Calculated properties

LDA predicts that Zn6IrCa2(0001) surface (P-3m1, trigonal) (11.9 Å film) (remark: doubtful: it includes the strain energy of another functional's geometry) has a surface formation energy of 1.45 J/m².